Computed values

When SiCl₄ on Si(111) whose top Si atoms each carry one F (coverage 0.87 per nm², intact) is calculated with r2SCAN+rVV10 (remark: not checked against measurements; an idealized termination), the adsorption energy (negative if bound) is -0.28 eV.

We ran r2SCAN+rVV10 on iPrNH2 adsorbed on α-cristobalite SiO2(101) with 4.9 single silanols per nm² (coverage 0.61 per nm², intact) (remark: this method missed its lab check) and found that its adsorption energy (negative if bound) is -1.01 eV.

When vinyltrimethylsilane adsorbed on bare Cu(111) (coverage 1.14 per nm², intact) is calculated with r2SCAN+rVV10 (remark: this method missed its lab check), the adsorption energy (negative if bound) is -0.88 eV.

We ran optB88-vdW//rev-vdW-DF2 on SiCl₂ adsorbed on O-precovered (10.8 nm⁻²) Si-terminated CoSi₂(111) (1.12 nm² cell) (remark: the same calculation in rev-vdW-DF2 missed its lab check on clean surfaces; the surface itself rearranges; the layer rearranges into a lower form than its reference; an adsorbed state may be short-lived; the layer has a lower arrangement that the search missed; may include a further rebuilding of the surface) and found that its adsorption energy (negative if bound) is -1.33 eV and its change in adsorption energy from the clean surface (positive if weaker) is 0.86 eV.

We ran ωB97M-V//r2SCAN+rVV10 on SiMe3(NHSiMe3) adsorbed on bare AlN(10-10) (coverage 0.59 per nm², intact) (remark: not checked against measurements; at best metastable, as a reacted form is lower in r2SCAN+rVV10) and found that its adsorption energy (negative if bound) is -2.26 eV.

When Si(nPr)Cl3 adsorbed on amorphous Si2N2O with 1.7 NH2, 3.4 OH and 3.4 NH per nm² (coverage 0.85 per nm², intact) is calculated with HSE06-D3//r2SCAN+rVV10 (remark: not checked against measurements; one small patch, and a learned potential made the glass; the surface is metastable, as it has a lower form), the adsorption energy (negative if bound) is -0.75 eV.

When H₂S adsorbate on a clean InP(110) substrate (coverage 0.68 per nm², intact) is calculated with rev-vdW-DF2//r2SCAN+rVV10 (remark: the same calculation in r2SCAN+rVV10 missed its lab check), the adsorption energy (negative if bound) is -0.79 eV.

We ran rev-vdW-DF2 on CH₂CCH₂ adsorbed on Si-terminated MnP-type RhSi(011) (axes b < a < c) (remark: this method missed its lab check) and found that its adsorption energy (negative if bound) is -1.84 eV and its formation energy (against CH4(g) and H2(g)) is 2.87 eV.

When (benzene)(1,3-cyclohexadiene)ruthenium adsorbed on Co(0001), with a full layer of H in fcc hollows (coverage 1.19 per nm², intact) is calculated with r2SCAN+rVV10 (remark: not checked against measurements), the adsorption energy (negative if bound) is -0.68 eV.

When CH₃CH(CH₃)OH on the (111) surface of rhodium is calculated with r2SCAN+rVV10//rev-vdW-DF2 (remark: the same calculation in rev-vdW-DF2 missed its lab check; the slab's lower magnetic state isn't used), the adsorption energy (negative if bound) is -1.03 eV and the formation energy (against CH4(g), H2O(g) and H2(g)) is 1.35 eV.

When MoO2(acac)2 adsorbed on Mo(321) (acac: acetylacetonate) is calculated with RPBE//rev-vdW-DF2 (remark: the same calculation in rev-vdW-DF2 missed its lab check; some starts fell apart, so it may be short-lived), the adsorption energy (negative if bound) is -3.27 eV and the formation energy (against Mo(s), CH4(g), H2O(g) and H2(g)) is 8.99 eV.

When Ti(OiPr)4 adsorbed on TiN(111), with a full layer of O in the places of the next N, and H on one O in three (coverage 0.62 per nm², intact) is calculated with r2SCAN+rVV10 (remark: not checked against measurements; an idealized termination), the adsorption energy (negative if bound) is -2.10 eV.

When SiH3(NMe2) adsorbed on bare Cu2O(111) (coverage 0.81 per nm², intact) is calculated with ωB97M-V//r2SCAN+rVV10 (remark: not checked against measurements; at best metastable, as a reacted form is lower in r2SCAN+rVV10), the adsorption energy (negative if bound) is -1.78 eV.

We ran r2SCAN+rVV10 on H2O2 adsorbed on hydroxylated rutile SnO2(110), with 4.7 terminal OH and 4.7 bridging OH per nm² (coverage 0.78 per nm², intact) (remark: not checked against measurements; depends on the slab's thickness) and found that its adsorption energy (negative if bound) is -0.66 eV.

When SiH(NMe2)3 adsorbed on amorphous Al2O3 with 7.2 OH per nm² (coverage 0.90 per nm², intact) is calculated with rev-vdW-DF2//r2SCAN+rVV10 (remark: not checked against measurements; one small patch, and a learned potential made the glass; the surface is metastable, as it has a lower form), the adsorption energy (negative if bound) is -1.26 eV.

When atomic F adsorbed on bare Al(111) (coverage 0.91 per nm²) is calculated with rev-vdW-DF2 (remark: the same calculation in r2SCAN+rVV10 missed its lab check), the adsorption energy (negative if bound) is -5.35 eV and the adsorption energy (against half a free F2 molecule) is -4.17 eV.